With PET-OMat-S (machine-learned potential), we obtain for InAlP2 (P-4m2) (-0.8% uniaxial strain parallel to [110]) an E_strained − E_unstrained of 0.285 meV/atom and an applied uniaxial stress (σ > 0 for tension) of -0.511 GPa.